Simulation summary

Compound, Space group, Functional, Net magnetic moment [μB per atom]
Li2Ga2TeSe3, C2, r²SCAN+rVV10, 0.0